DFT results

At the DFT-PBE level, monoclinic Sn4S5Se2Te (Cm) shows an average distance from Sn to its 6 nearest neighbors of 2.691 angstrom.

At the DFT-PBEsol level, monoclinic SnSiO4 (P21/c) shows an average distance from Sn to its 6 nearest neighbors of 2.048 angstrom.